DFT results

SmIr2P2 (P4/nmm) | r2SCAN meta-GGA | volume per atom 16 Å³ per atom